First-principles data

- AlFe₃Sc₂ (R3̄m, no. 166): revTPSS volume 14 Å³ per atom